Computed values

Crystal, Space group, System, Functional, Remark, Result
h-BN, -, "vacancy-carbon pair (V(B)–C(B)), at the measured lattice, charge 0, spin 1, about Cs symmetry, nucleus: B with 3 N at 1.39 to 1.47 Å, 3.95 Å from the atom with the most spin", HSE06 hybrid DFT, not fully relaxed, CQ(¹¹B) 3.38 MHz; ηQ 0.19; spin density integrated over the atom's Voronoi cell -0.002 electrons; s-projected spin magnetization within the atom's PAW sphere -0.002 electrons; local p-channel spin population (PAW-sphere projection) -0.007 electrons
4H-SiC, -, "beryllium-boron pair (Be(Si)–B(C)), 4H polytype, charge 0, spin 1/2, on the hexagonal site of Si and the quasi-cubic site of C, about Cs symmetry, nucleus: B with 3 Si at 1.93 to 1.96 Å, part of the defect and with the most spin", HSE06 hybrid DFT, this charge is never the stable one; probably depends on the cell's size, CQ(¹¹B) 5.25 MHz; ηQ 0.31; spin density integrated over the atom's Voronoi cell 0.139 electrons; s-projected spin magnetization within the atom's PAW sphere 0.004 electrons; local p-channel spin population (PAW-sphere projection) 0.090 electrons
wurtzite GaN, No. 186, "manganese-boron pair (Mn(Ga)–B(Ga)), charge +2, spin 1, about Cs symmetry, nucleus: B with 3 N at 1.53 Å, part of the defect, 3.64 Å from the atom with the most spin", HSE06 hybrid DFT, -, CQ(¹¹B) 3.64 MHz; ηQ 0.00; spin density integrated over the atom's Voronoi cell 0.002 electrons; local p-channel spin population (PAW-sphere projection) 0.001 electrons
wurtzite AlN, No. 186, "vacancy-boron pair (V(Al)–B(Al)), charge -1, spin 1, about C1 symmetry, nucleus: B with 4 N at 1.59 to 1.66 Å, part of the defect, 1.59 Å from the atom with the most spin", HSE06 hybrid DFT, -, CQ(¹¹B) -0.34 MHz; ηQ 0.53; spin density integrated over the atom's Voronoi cell -0.012 electrons; s-projected spin magnetization within the atom's PAW sphere -0.005 electrons; local p-channel spin population (PAW-sphere projection) -0.015 electrons